Relaxed structures from a DFT study of interstitial P in Zn4SeS3 (P-43m)

They can include metastable forms and reference structures, such as a clean host or a free molecule. Learned potentials proposed many of the starting structures, and made any amorphous part.

A periodic cell (PS18Se6Zn24, charge +4, net moment 1 μB), relaxed in HSE06:
49
Lattice="-5.4591 -5.4591 5.4591 -5.4591 5.4591 5.4591 -5.4591 0 -10.9182" pbc="T T T"
Zn -6.945 -1.488 -9.413
S -8.142 0.062 -8.197
Zn -9.498 3.881 -6.878
Zn -6.883 1.328 -6.721
Se -5.521 -0.051 -5.357
S -8.147 2.757 -5.421
Se -10.915 0.065 -5.347
S -8.394 -2.99 -4.999
Zn -12.173 -1.561 -4.151
Zn -9.422 1.429 -4.015
Zn -4.15 1.409 -3.978
P -9.574 -4.167 -3.754
Zn -6.774 -1.309 -3.769
S -13.628 -0.01 -2.73
S -2.78 0.003 -2.723
S -10.856 2.786 -2.727
S -5.508 2.771 -2.665
S -10.765 -2.807 -2.59
S -8.202 0.042 -2.62
Zn -11.922 1.126 -1.635
Zn -4.064 -1.367 -1.366
Zn -14.921 1.41 -1.328
Zn -6.84 1.436 -1.309
Zn -6.769 -3.942 -1.229
Zn -9.374 -1.343 -1.211
Zn -9.571 4.016 -1.225
Se -5.449 -0.005 0.044
S -8.193 -2.765 0.134
Se -10.88 -0.008 0.112
S -8.175 2.744 0.061
Zn -12.313 -1.391 1.443
Zn -6.975 -1.266 1.361
Zn -4.081 1.425 1.387
Zn -9.466 1.44 1.473
Zn -6.884 4.064 1.475
S -5.472 2.697 2.741
S -5.393 -2.776 2.757
S -8.185 0.018 2.809
S -10.884 2.708 2.812
S -13.712 0.123 2.88
Zn -4.341 -1.013 3.813
Zn -7.043 -4.032 4.036
Zn -9.538 -1.373 4.071
Zn -6.861 1.415 4.094
S -8.157 2.774 5.45
Se -5.541 5.374 5.38
S -8.202 -2.708 5.491
Se -10.954 -0.052 5.495
Zn -9.489 1.388 6.654

A periodic cell (PS18Se6Zn24, charge +1, net moment 2 μB), relaxed in HSE06:
49
Lattice="-5.4591 -5.4591 5.4591 -5.4591 5.4591 5.4591 -5.4591 0 -10.9182" pbc="T T T"
Zn -7.204 1.133 -6.619
S -8.061 -2.727 -5.529
Se -5.402 0.026 -5.51
Se -10.931 -0.022 -5.422
S -8.319 2.729 -5.393
Zn -9.17 -4.352 -4.335
Zn -6.769 -1.384 -4.081
Zn -9.577 1.38 -3.98
S -8.056 0.088 -2.763
S -11.901 -2.712 -2.711
P -9.936 -2.731 -2.74
S -2.729 -0.03 -2.734
S -10.922 2.756 -2.728
Zn -12.264 1.367 -1.485
Zn -4.053 -1.405 -1.4
Zn -6.78 1.478 -1.384
Zn -9.482 4.051 -1.437
Zn -9.124 -1.136 -1.135
Se -10.901 -0.01 -0.026
Se -5.463 -0.01 -0.015
Se -0.059 0.011 0.027
S -8.179 2.741 -0.013
S -8.049 -2.751 0.083
Zn -12.248 -1.508 1.331
Zn -9.465 -4.067 1.395
Zn -1.437 -1.407 1.433
Zn -9.513 1.421 1.381
Zn -4.108 1.386 1.401
Zn -6.854 4.056 1.394
Zn -6.809 -1.344 1.476
S -10.866 -2.746 2.68
S -13.503 -0.102 2.715
S -2.873 -0.108 2.738
S -8.187 0.044 2.727
S -10.899 2.732 2.715
S -5.473 2.722 2.733
S -5.514 -2.744 2.77
Zn -9.561 -1.353 3.978
Zn -12.26 1.391 4.047
Zn -6.914 -4.064 4.058
Zn -4.129 -1.503 4.114
Zn -6.852 1.41 4.079
Zn -4.14 4.068 4.064
S -8.325 -2.751 5.369
Se -10.911 -0.01 5.459
S -8.191 2.737 5.464
Zn -7.246 -1.155 6.61
Zn -9.597 1.481 6.836
S -8.326 0.094 8.21

A periodic cell (PS18Se6Zn24, charge +5), relaxed in DD-RSH-CAM with forces of up to 0.14 eV/Å left:
49
Lattice="-5.4591 -5.4591 5.4591 -5.4591 5.4591 5.4591 -5.4591 0 -10.9182" pbc="T T T"
Zn -6.991 -1.516 -9.341
S -8.179 0.065 -8.189
Zn -9.402 3.886 -6.877
Zn -6.896 1.252 -6.701
S -8.116 2.733 -5.421
Se -5.483 -0.05 -5.337
Se -10.924 0.076 -5.33
Se -10.811 -5.362 -5.213
S -8.38 -2.975 -5.073
Zn -12.187 -1.558 -4.183
Zn -9.409 1.422 -4.013
Zn -4.114 1.39 -3.93
P -9.528 -4.132 -3.847
Zn -6.738 -1.278 -3.741
S -10.762 -2.922 -2.7
S -5.506 2.745 -2.651
S -10.856 2.772 -2.73
S -8.215 0.026 -2.613
S -2.732 0.006 -2.645
Zn -11.902 1.085 -1.658
Zn -14.897 1.427 -1.428
Zn -6.809 -3.944 -1.28
Zn -4.084 -1.362 -1.348
Zn -6.85 1.425 -1.295
Zn -9.374 -1.389 -1.228
Zn -9.601 3.973 -1.204
S -8.206 -2.8 0.126
Se -10.865 -0.034 0.094
Se -5.455 0.001 0.069
S -8.164 2.754 0.072
Zn -7.011 -1.264 1.33
Zn -12.263 -1.434 1.421
Zn -4.136 1.458 1.43
Zn -9.458 1.43 1.463
Zn -6.888 4.084 1.485
S -5.414 -2.787 2.74
S -8.179 0.016 2.814
S -13.802 0.11 2.759
S -10.879 2.695 2.805
S -5.481 2.77 2.814
Zn -4.383 -1.012 3.822
Zn -7.063 -3.927 4.042
Zn -9.554 -1.364 4.057
Zn -6.866 1.418 4.103
Se -11.005 -0.056 5.448
S -8.252 -2.69 5.52
S -8.143 2.802 5.452
Zn -9.529 1.393 6.573
S -8.184 -0.01 8.153

A periodic cell (PS18Se6Zn24, charge +4, net moment 1 μB), relaxed in DD-RSH-CAM with forces of up to 0.17 eV/Å left:
49
Lattice="-5.4591 -5.4591 5.4591 -5.4591 5.4591 5.4591 -5.4591 0 -10.9182" pbc="T T T"
Zn -6.942 -1.48 -9.416
S -8.139 0.068 -8.195
Zn -6.874 1.333 -6.724
Se -5.531 -0.061 -5.356
S -8.138 2.767 -5.425
Se -10.915 0.067 -5.33
S -8.396 -2.986 -5.006
Zn -12.177 -1.558 -4.13
Zn -9.415 1.438 -4.016
Zn -4.163 1.403 -3.979
P -9.566 -4.151 -3.756
Zn -6.795 -1.327 -3.781
S -13.629 -0.006 -2.735
S -2.783 0.005 -2.725
S -10.852 2.797 -2.73
S -5.515 2.772 -2.665
S -10.747 -2.817 -2.6
S -8.207 0.041 -2.62
Zn -11.923 1.141 -1.623
Zn -4.068 -1.369 -1.372
Zn -14.926 1.403 -1.333
Zn -6.837 1.428 -1.308
Zn -6.773 -3.941 -1.235
Zn -9.371 -1.348 -1.205
Zn -9.567 4.024 -1.228
Se -5.449 -0.016 0.047
S -8.195 -2.776 0.142
Se -10.881 -0.011 0.116
S -8.173 2.744 0.057
Zn -6.962 -1.288 1.376
Zn -4.08 1.423 1.382
Zn -12.324 -1.377 1.454
Zn -9.459 1.434 1.471
Zn -6.886 4.059 1.479
S -5.388 -2.778 2.749
S -5.473 2.69 2.742
S -8.178 0.012 2.812
S -10.885 2.703 2.803
S -13.727 0.142 2.866
Zn -4.333 -1.015 3.831
Zn -7.044 -4.025 4.032
Zn -4.038 3.881 4.035
Zn -9.538 -1.376 4.069
Zn -6.858 1.41 4.102
S -8.154 2.78 5.445
Se -5.533 5.385 5.394
S -8.199 -2.7 5.495
Se -10.965 -0.061 5.488
Zn -9.491 1.383 6.638

A periodic cell (PS18Se6Zn24, charge +3), relaxed in DD-RSH-CAM with forces of up to 0.21 eV/Å left:
49
Lattice="-5.4591 -5.4591 5.4591 -5.4591 5.4591 5.4591 -5.4591 0 -10.9182" pbc="T T T"
Zn -6.757 1.385 -7.003
Zn -9.531 -1.333 -6.841
S -8.127 2.886 -5.658
S -8.174 -2.663 -5.466
Se -5.5 0.062 -5.444
Zn -9.424 -4.141 -4.162
Zn -12.176 -1.471 -4.06
Zn -6.861 -1.343 -4.037
Zn -9.582 1.369 -3.964
S -10.78 -2.801 -2.813
S -10.824 2.927 -2.848
S -5.519 -2.712 -2.713
S -8.19 0.049 -2.722
S -2.746 -0.014 -2.729
S -5.344 2.61 -2.574
S -13.531 -0.142 -2.501
Zn -9.42 -1.495 -1.489
Zn -4.074 -1.396 -1.418
Zn -12.114 1.846 -1.389
Zn -6.828 -4.009 -1.29
Zn -6.873 1.36 -1.314
Zn -9.515 4.163 -1.345
P -13.282 -0.502 -0.441
Se -10.999 -0.099 -0.104
Se -0.045 0.003 -0.052
S -8.191 -2.696 0.044
Se -5.464 -0.055 0.007
S -8.295 2.691 -0.037
Zn -1.493 -1.333 1.348
Zn -4.049 1.349 1.346
Zn -9.485 -4.077 1.383
Zn -6.88 -1.36 1.437
Zn -6.983 4.045 1.355
Zn -9.521 1.506 1.511
Zn -11.983 -1.244 1.945
S -5.662 2.541 2.56
S -8.308 -0.038 2.713
S -2.746 0.025 2.739
S -5.508 -2.663 2.817
S -13.604 0.059 2.805
Zn -4.553 3.906 3.879
Zn -6.928 -4.044 4.042
Zn -6.985 1.323 4.056
Zn -9.463 -1.423 4.177
S -8.138 -2.724 5.541
Se -10.919 -0.042 5.528
Se -5.47 0.075 5.471
S -8.211 2.717 5.464
Zn -9.763 1.644 6.745

A periodic cell (PS18Se6Zn24, charge +2, net moment 1 μB), relaxed in DD-RSH-CAM with forces of up to 0.12 eV/Å left:
49
Lattice="-5.4591 -5.4591 5.4591 -5.4591 5.4591 5.4591 -5.4591 0 -10.9182" pbc="T T T"
Zn -6.884 1.339 -6.825
Se -5.441 -0.015 -5.445
S -8.225 2.633 -5.413
S -8.366 -2.355 -5.204
Zn -12.181 -1.624 -4.158
Zn -9.48 -4.136 -4.069
Zn -9.554 1.299 -4.014
Zn -6.797 -1.219 -3.858
S -10.82 2.897 -2.808
S -10.898 -2.869 -2.72
S -5.474 -2.739 -2.706
S -2.742 -0.044 -2.719
S -5.441 2.671 -2.69
S -8.223 0.063 -2.594
Zn -9.436 -1.569 -1.495
Zn -4.058 -1.421 -1.378
Zn -9.408 4.176 -1.408
Zn -6.792 -4.082 -1.327
Zn -6.839 1.419 -1.3
Zn -12.214 2.475 -1.158
P -13.096 0.214 -0.826
Se -10.961 -0.134 -0.142
S -8.181 -2.775 0.022
Se -5.468 -0.052 0.008
S -8.23 2.747 -0.002
Zn -1.423 -1.319 1.326
Zn -9.501 -4.091 1.426
Zn -6.865 -1.422 1.401
Zn -4.072 1.357 1.37
Zn -9.545 1.472 1.407
Zn -6.888 4.042 1.419
Zn -12.33 -1.55 1.487
S -8.296 -0.045 2.648
S -13.526 0.028 2.705
S -2.74 -0.004 2.725
S -5.563 2.595 2.682
S -5.463 -2.72 2.776
Zn -6.894 -4.085 4.022
Zn -4.187 -1.249 4.044
Zn -7.011 1.346 4.018
Zn -9.529 -1.42 4.07
Zn -4.272 3.772 4.124
S -8.206 -2.78 5.437
Se -10.875 -0.046 5.534
Se -5.589 0.056 5.489
S -8.193 2.713 5.492
Zn -9.568 1.467 6.869
S -8.181 -0.303 8.165
Se -10.895 0.009 10.846

A periodic cell (PS18Se6Zn24, charge +1), relaxed in DD-RSH-CAM with forces of up to 0.15 eV/Å left:
49
Lattice="-5.4591 -5.4591 5.4591 -5.4591 5.4591 5.4591 -5.4591 0 -10.9182" pbc="T T T"
Zn -6.867 1.355 -6.839
Se -5.431 0.02 -5.429
S -8.228 2.603 -5.413
S -8.347 -2.267 -5.196
Zn -9.39 -4.13 -4.164
Zn -12.19 -1.634 -4.14
Zn -9.576 1.321 -3.997
Zn -6.793 -1.192 -3.85
S -10.861 -2.904 -2.757
S -10.782 2.986 -2.832
S -2.745 -0.041 -2.709
S -5.463 2.655 -2.657
S -8.24 0.072 -2.575
Zn -9.449 -1.58 -1.49
Zn -4.06 -1.431 -1.369
Zn -9.403 4.211 -1.388
Zn -6.777 -4.073 -1.335
Zn -6.866 1.415 -1.272
Zn -12.3 2.446 -1.304
P -13.024 0.336 -0.897
Se -10.95 -0.256 -0.068
S -8.164 -2.779 0.031
Se -5.47 -0.054 0.021
S -8.248 2.754 0.018
Zn -1.426 -1.289 1.31
Zn -9.612 1.405 1.334
Zn -9.503 -4.068 1.445
Zn -6.855 -1.432 1.423
Zn -4.087 1.375 1.38
Zn -6.891 4.033 1.43
Zn -12.351 -1.566 1.477
S -8.309 -0.049 2.65
S -13.513 0.038 2.713
S -2.75 0.01 2.723
S -5.583 2.589 2.707
S -10.918 2.721 2.738
S -5.426 -2.731 2.772
Zn -6.879 -4.079 4.014
Zn -7.039 1.345 4.032
Zn -9.545 -1.425 4.075
Zn -4.191 -1.23 4.07
Zn -4.229 3.787 4.124
S -8.209 -2.788 5.425
Se -10.882 -0.044 5.543
Se -5.616 0.063 5.506
S -8.212 2.707 5.521
Zn -9.494 1.367 6.936
S -8.238 -0.404 8.144
Se -10.897 0.014 10.829

A periodic cell (PS18Se6Zn24, net moment 1 μB), relaxed in DD-RSH-CAM with forces of up to 0.12 eV/Å left:
49
Lattice="-5.4591 -5.4591 5.4591 -5.4591 5.4591 5.4591 -5.4591 0 -10.9182" pbc="T T T"
Zn -9.482 -1.482 -6.87
Zn -6.943 1.285 -6.91
S -8.147 -2.915 -5.593
S -8.136 2.812 -5.616
Se -10.858 -0.057 -5.462
Se -5.456 0 -5.49
Zn -6.646 -1.69 -4.304
Zn -9.689 1.716 -4.334
Zn -9.484 -4.143 -4.11
Zn -12.263 -1.471 -4.071
Zn -4.074 1.247 -3.946
S -10.979 -2.925 -2.777
S -11.03 2.866 -2.793
P -8.01 -0.932 -2.61
S -2.731 -0.06 -2.609
S -8.552 1.011 -2.457
Zn -12.213 1.298 -1.533
Zn -4.11 -1.515 -1.437
Zn -9.519 4.057 -1.424
Zn -6.702 1.722 -1.251
Zn -9.62 -1.84 -1.22
Se -10.837 -0.084 -0.081
Se -5.524 -0.049 -0.097
S -8.135 -2.997 0.14
S -8.191 2.864 0.123
Zn -12.272 -1.408 1.346
Zn -1.496 -1.333 1.314
Zn -9.395 1.264 1.329
Zn -4.121 1.361 1.316
Zn -6.834 -1.493 1.356
Zn -6.828 4.115 1.498
S -5.427 -2.774 2.709
S -10.809 -2.662 2.696
S -13.616 -0.059 2.695
S -8.075 -0.068 2.703
S -2.838 -0.028 2.672
S -10.819 2.512 2.677
S -5.441 2.689 2.712
Zn -6.809 1.347 4.049
Zn -6.83 -4.062 4.06
Zn -9.418 -1.39 4.056
Zn -12.272 1.289 4.053
S -8.177 2.685 5.409
Se -5.439 5.412 5.398
S -8.164 -2.769 5.455
Se -10.863 -0.07 5.471
Zn -9.49 1.383 6.819
S -8.138 -0.031 8.077
Zn -9.496 -1.366 9.393

A periodic cell (PS18Se6Zn24, charge -1), relaxed in DD-RSH-CAM with forces of up to 0.16 eV/Å left:
49
Lattice="-5.4591 -5.4591 5.4591 -5.4591 5.4591 5.4591 -5.4591 0 -10.9182" pbc="T T T"
Zn -6.831 -1.308 -9.497
S -8.154 0.057 -8.155
Zn -9.463 -1.387 -6.875
Zn -6.812 1.443 -6.847
Se -10.901 -5.394 -5.473
S -8.141 -2.701 -5.467
Se -10.839 0.012 -5.456
S -8.172 2.755 -5.481
Se -5.429 0.068 -5.433
Zn -9.477 -4.021 -4.076
Zn -12.237 -1.395 -4.069
Zn -6.92 -1.27 -4.074
Zn -9.516 1.468 -4.058
S -10.866 -2.714 -2.723
S -5.58 -2.53 -2.693
S -13.513 0.011 -2.726
S -8.27 0.033 -2.711
S -2.754 0.063 -2.687
S -5.584 2.66 -2.65
S -10.909 2.792 -2.728
Zn -14.906 -1.301 -1.39
Zn -4.058 -1.332 -1.364
Zn -12.228 1.411 -1.364
Zn -9.509 4.142 -1.413
Zn -9.464 -1.425 -1.327
Zn -6.972 1.377 -1.342
S -8.13 -2.965 -0.218
Se -5.442 0.085 0.034
S -8.22 2.821 -0.007
Se -10.842 0.03 0.051
Zn -6.479 -1.785 1.091
Zn -9.496 -3.94 1.444
Zn -12.245 -1.438 1.374
Zn -4.026 1.445 1.452
Zn -9.596 1.639 1.455
Zn -6.924 4.066 1.491
S -8.37 -1.227 2.113
S -13.631 -0.05 2.62
S -5.239 -2.854 2.729
S -5.366 2.836 2.754
P -8.574 0.55 3.197
Zn -12.202 1.251 3.9
Zn -6.842 -3.98 4.019
Zn -6.712 1.499 4.098
Zn -9.59 -1.454 4.186
S -8.139 -2.732 5.515
S -8.14 2.837 5.499
Se -10.992 -0.025 5.568
Zn -9.362 1.314 6.775

A periodic cell (PS18Se6Zn24, charge -3), relaxed in DD-RSH-CAM:
49
Lattice="-5.4591 -5.4591 5.4591 -5.4591 5.4591 5.4591 -5.4591 0 -10.9182" pbc="T T T"
Zn -6.741 1.399 -6.863
S -8.446 -2.646 -6.126
S -8.167 2.681 -5.518
Se -5.522 -0.073 -5.36
Zn -9.235 -3.996 -4.263
Zn -12.244 -1.429 -4.129
Zn -9.475 1.347 -4.117
Zn -12.106 4.08 -3.89
Zn -6.543 -1.41 -3.564
S -10.86 -2.827 -2.892
S -8.162 0.06 -2.679
S -2.568 0.212 -2.704
S -10.936 2.496 -2.696
S -5.507 2.711 -2.718
S -4.874 -2.395 -2.183
Zn -9.474 -1.531 -1.553
Zn -12.45 1.244 -1.41
Zn -6.948 1.506 -1.308
Zn -9.701 3.683 -1.116
Zn -3.615 -1.019 -1.042
Se -10.937 -0.243 -0.155
S -8.233 -2.796 -0.043
Se -16.285 0.012 0.007
Se -5.463 0.145 0.083
S -8.298 2.532 0.292
Zn -7.05 -1.304 1.271
Zn -9.556 -4.063 1.405
Zn -4.071 1.6 1.385
Zn -6.97 4.065 1.422
Zn -12.43 -1.354 1.457
Zn -10.097 1.436 1.6
P -12.505 1.843 1.729
S -5.571 -2.614 2.491
S -2.639 0.196 2.572
S -8.339 0.037 2.698
S -5.535 2.762 2.773
S -13.951 -0.521 2.956
Zn -4.159 -1.181 3.644
Zn -12.485 1.229 3.923
Zn -9.57 -1.392 4.027
Zn -7 1.412 4.046
Zn -4.052 4.032 4.05
Zn -6.644 -3.924 4.059
Se -5.463 0.017 5.34
S -8.154 -2.686 5.369
Se -10.997 -0.032 5.438
S -8.009 2.774 5.672
Zn -9.565 1.425 6.793
S -8.257 -0.122 8.043

A periodic cell (PS18Se6Zn24, charge -2, net moment 1 μB), relaxed in DD-RSH-CAM with forces of up to 0.11 eV/Å left:
49
Lattice="-5.4591 -5.4591 5.4591 -5.4591 5.4591 5.4591 -5.4591 0 -10.9182" pbc="T T T"
Zn -6.874 1.407 -6.762
S -8.6 -3.037 -6.298
Se -10.858 -0.016 -5.473
Se -10.885 -5.449 -5.382
Se -5.493 -0.009 -5.366
S -8.204 2.744 -5.425
P -7.572 -3.292 -4.254
Zn -9.481 1.402 -4.038
Zn -12.24 4.054 -3.952
Zn -9.541 -4.262 -3.68
Zn -6.742 -1.28 -3.715
S -11.001 -2.744 -2.662
S -2.616 0.095 -2.694
S -10.907 2.631 -2.689
S -8.194 0.144 -2.58
S -5.118 -2.563 -2.468
Zn -6.964 -3.966 -1.788
Zn -12.313 1.19 -1.544
Zn -14.966 -1.367 -1.363
Zn -9.49 -1.449 -1.43
Zn -6.815 1.512 -1.323
Zn -3.78 -1.265 -1.205
Zn -9.651 3.789 -1.117
S -8.178 -2.786 -0.076
Se -10.893 -0.078 0.001
Se -5.42 0.054 0.037
S -8.153 2.642 0.208
Zn -6.972 -1.367 1.284
Zn -9.467 -4.049 1.4
Zn -4.06 1.522 1.389
Zn -6.82 4.139 1.398
Zn -12.365 -1.357 1.462
Zn -9.648 1.401 1.514
S -5.554 -2.654 2.563
S -2.67 0.15 2.648
S -10.883 -2.719 2.722
S -8.188 0.006 2.743
S -5.468 2.77 2.769
S -13.771 -0.412 3.019
Zn -4.124 -1.23 3.779
Zn -6.703 -3.995 4.06
Zn -9.546 -1.347 4.069
Zn -6.855 1.397 4.083
S -8.184 -2.736 5.364
Se -10.983 0.078 5.368
S -8.076 2.704 5.598
Zn -6.809 -1.51 6.758
Zn -9.551 1.377 6.862
S -8.215 -0.187 8.024

A periodic cell (PS18Se6Zn24, charge +1, net moment 2 μB), relaxed in DD-RSH-CAM with forces of up to 0.10 eV/Å left:
49
Lattice="-5.4591 -5.4591 5.4591 -5.4591 5.4591 5.4591 -5.4591 0 -10.9182" pbc="T T T"
Zn -7.207 1.129 -6.615
S -8.056 -2.722 -5.526
Se -5.393 0.032 -5.517
Se -10.922 -0.025 -5.418
S -8.324 2.734 -5.395
Zn -9.165 -4.366 -4.349
Zn -6.762 -1.379 -4.084
Zn -9.578 1.382 -3.978
S -8.053 0.089 -2.769
S -11.897 -2.71 -2.711
P -9.941 -2.73 -2.741
S -2.729 -0.037 -2.735
S -10.922 2.763 -2.728
Zn -12.264 1.37 -1.487
Zn -4.054 -1.407 -1.399
Zn -6.779 1.48 -1.384
Zn -9.479 4.051 -1.436
Zn -9.118 -1.12 -1.122
Se -10.913 -0.007 -0.024
Se -5.465 -0.013 -0.017
Se -0.07 0.011 0.028
S -8.181 2.739 -0.012
S -8.046 -2.753 0.084
Zn -12.248 -1.512 1.331
Zn -9.46 -4.071 1.395
Zn -1.44 -1.407 1.433
Zn -9.519 1.421 1.381
Zn -4.108 1.384 1.399
Zn -6.853 4.053 1.392
Zn -6.809 -1.343 1.478
S -10.862 -2.749 2.677
S -13.499 -0.103 2.717
S -2.877 -0.109 2.736
S -8.187 0.05 2.727
S -10.901 2.732 2.718
S -5.472 2.72 2.731
S -5.518 -2.747 2.773
Zn -9.561 -1.351 3.974
Zn -12.259 1.388 4.05
Zn -6.919 -4.068 4.058
Zn -4.129 -1.507 4.116
Zn -6.845 1.407 4.081
Zn -4.146 4.07 4.065
S -8.328 -2.753 5.367
Se -10.907 -0.012 5.462
S -8.188 2.734 5.462
Zn -7.25 -1.149 6.606
Zn -9.598 1.485 6.836
S -8.331 0.096 8.216

A periodic cell (PS18Se6Zn24, net moment 1 μB), relaxed in HSE06:
49
Lattice="-5.4591 -5.4591 5.4591 -5.4591 5.4591 5.4591 -5.4591 0 -10.9182" pbc="T T T"
Zn -6.854 1.399 -6.854
Se -5.443 0.04 -5.445
S -8.222 -2.488 -5.335
S -8.213 2.571 -5.327
Zn -9.392 -4.102 -4.131
Zn -6.857 -1.246 -3.957
Zn -9.593 1.356 -3.931
S -10.803 -2.889 -2.768
S -2.726 0.052 -2.824
S -10.83 2.934 -2.751
S -5.468 -2.667 -2.741
S -8.228 0.045 -2.622
S -13.317 -1.032 -2.441
Zn -4.076 -1.28 -1.489
Zn -6.856 -3.991 -1.416
Zn -9.608 -1.394 -1.424
Zn -6.874 1.492 -1.395
Zn -9.441 4.185 -1.394
Zn -12.201 1.83 -1.241
Se -10.987 0.076 -0.058
Se -5.492 0.054 -0.05
S -8.216 -2.672 -0.034
S -8.209 2.782 -0.002
Zn -12.329 -1.395 1.331
Zn -6.958 -1.272 1.342
Zn -1.382 -1.298 1.346
Zn -9.589 1.446 1.349
Zn -9.526 -3.985 1.364
Zn -4.073 1.411 1.363
Zn -6.86 4.082 1.383
S -10.939 -2.689 2.694
S -5.566 -2.535 2.689
S -13.558 0.029 2.7
S -2.736 0.045 2.706
S -8.294 0.053 2.697
S -5.568 2.637 2.685
Zn -6.82 -4.057 3.922
Zn -9.545 -1.379 4.023
Zn -4.107 -1.287 4.062
Zn -6.984 1.394 4.055
Zn -4.239 3.716 4.209
S -8.224 -2.821 5.312
Se -10.938 0.026 5.423
S -8.2 2.896 5.353
Se -5.559 0.049 5.501
Zn -6.697 -1.734 6.625
Zn -9.716 1.678 6.642
P -8.293 0.933 8.255
Se -10.85 0.035 10.811

A periodic cell (PS18Se6Zn24, net moment 1 μB), relaxed in DD-RSH-CAM:
49
Lattice="-5.4591 -5.4591 5.4591 -5.4591 5.4591 5.4591 -5.4591 0 -10.9182" pbc="T T T"
Zn -6.856 1.399 -6.853
Se -5.444 0.036 -5.445
S -8.228 -2.476 -5.326
S -8.214 2.561 -5.322
Zn -9.387 -4.109 -4.138
Zn -6.855 -1.238 -3.948
Zn -9.598 1.347 -3.922
S -10.803 -2.899 -2.769
S -2.725 0.053 -2.827
S -10.831 2.938 -2.753
S -5.466 -2.668 -2.74
S -8.23 0.045 -2.608
S -13.287 -1.022 -2.42
Zn -4.075 -1.276 -1.49
Zn -6.858 -3.991 -1.419
Zn -9.617 -1.399 -1.425
Zn -6.873 1.497 -1.392
Zn -9.437 4.187 -1.394
Zn -12.201 1.843 -1.23
Se -10.99 0.077 -0.06
Se -5.489 0.058 -0.051
S -8.216 -2.672 -0.036
S -8.211 2.782 0.001
Zn -12.328 -1.4 1.325
Zn -6.96 -1.266 1.337
Zn -1.381 -1.296 1.345
Zn -9.592 1.445 1.349
Zn -9.526 -3.986 1.361
Zn -4.068 1.415 1.364
Zn -6.86 4.08 1.384
S -10.937 -2.691 2.692
S -5.565 -2.529 2.686
S -13.553 0.025 2.696
S -2.735 0.046 2.705
S -8.296 0.056 2.696
S -5.566 2.637 2.683
Zn -6.814 -4.058 3.916
Zn -9.545 -1.381 4.02
Zn -4.107 -1.284 4.061
Zn -6.984 1.394 4.056
Zn -4.231 3.715 4.207
S -8.225 -2.822 5.307
Se -10.943 0.018 5.417
S -8.197 2.898 5.353
Se -5.562 0.052 5.502
Zn -6.698 -1.736 6.625
Zn -9.73 1.682 6.626
P -8.311 0.928 8.264
Se -10.847 0.035 10.806

A periodic cell (PS18Se6Zn24, charge +2, atomic moments summing to 0.6 μB), relaxed in r2SCAN:
49
Lattice="-5.4591 -5.4591 5.4591 -5.4591 5.4591 5.4591 -5.4591 0 -10.9182" pbc="T T T"
Zn -6.718 1.276 -7.087
Zn -9.49 -1.412 -6.876
S -8.186 2.654 -5.791
S -8.139 -2.746 -5.488
Se -5.539 0.052 -5.398
Zn -9.497 -4.077 -4.145
Zn -6.903 -1.395 -4.051
Zn -9.548 1.378 -4.022
S -10.879 -2.726 -2.834
S -2.749 0.019 -2.751
S -10.874 2.798 -2.79
S -5.503 -2.702 -2.723
S -8.194 0.024 -2.727
S -5.4 2.666 -2.554
Zn -12.334 1.504 -1.556
Zn -9.455 -1.502 -1.51
Zn -4.062 -1.366 -1.423
Zn -6.895 1.335 -1.3
Zn -9.643 4.057 -1.262
Zn -6.805 -3.872 -1.203
Se -10.94 -0.083 -0.14
Se -5.456 -0.026 0.014
S -8.29 2.672 0.013
S -8.222 -2.617 0.092
P -13.092 -0.867 0.22
Zn -9.516 -4.04 1.375
Zn -4.043 1.393 1.356
Zn -6.941 4.06 1.362
Zn -6.835 -1.347 1.468
Zn -9.539 1.416 1.529
Zn -12.248 -1.178 2.426
S -5.536 2.688 2.613
S -5.449 -2.719 2.734
S -2.73 -0.036 2.66
S -8.22 -0.004 2.767
S -13.809 0.247 3.093
Zn -6.862 -4.046 4.03
Zn -6.875 1.428 4.044
Zn -9.443 -1.391 4.172
Se -5.409 0.055 5.394
S -8.205 2.744 5.407
Se -5.456 5.437 5.402
S -8.128 -2.732 5.486
Se -10.939 -0.006 5.477
Zn -6.806 -1.347 6.798
Zn -9.543 1.461 6.806
Zn -6.879 4.056 6.776
S -8.178 0.046 8.075
Zn -9.698 -1.312 9.226

A periodic cell (PS18Se6Zn24, atomic moments summing to 0.5 μB), relaxed in r2SCAN:
49
Lattice="-5.4591 -5.4591 5.4591 -5.4591 5.4591 5.4591 -5.4591 0 -10.9182" pbc="T T T"
Zn -6.831 -1.276 -9.429
S -8.176 0.056 -8.098
Zn -9.504 -1.379 -6.852
Zn -6.84 1.483 -6.829
S -8.169 -2.683 -5.455
Se -5.476 0.045 -5.469
Se -10.872 -5.409 -5.418
Se -10.893 0.035 -5.449
S -8.163 2.788 -5.437
Zn -9.497 -3.98 -4.054
Zn -6.959 -1.255 -4.07
Zn -9.528 1.476 -4.056
Zn -12.277 -1.376 -4.043
S -10.893 -2.681 -2.702
S -5.586 -2.494 -2.702
S -13.531 0.045 -2.712
S -8.3 0.036 -2.698
S -2.705 0.046 -2.723
S -5.59 2.57 -2.699
S -10.908 2.792 -2.718
Zn -9.524 4.192 -1.473
Zn -14.874 -1.276 -1.36
Zn -4.072 -1.284 -1.361
Zn -12.249 1.442 -1.357
Zn -9.511 -1.398 -1.321
Zn -6.999 1.359 -1.333
S -8.156 -2.883 -0.121
S -8.173 2.934 -0.087
Se -10.86 0.074 0.064
Se -5.511 0.054 0.092
Zn -6.623 -1.737 1.23
Zn -9.666 1.82 1.293
Zn -9.519 -4.055 1.398
Zn -12.25 -1.391 1.423
Zn -6.802 4.16 1.383
Zn -4.065 1.403 1.519
S -8.448 -1.043 2.426
S -13.613 0.035 2.649
S -5.319 -2.836 2.753
P -8.246 0.927 2.825
S -5.341 2.91 2.751
Zn -12.244 1.359 3.942
Zn -6.822 -4.049 4.079
Zn -9.666 -1.751 4.245
Zn -6.656 1.689 4.24
Se -10.804 0.032 5.394
S -8.137 -2.815 5.581
S -8.166 2.918 5.56
Zn -9.366 1.386 6.832
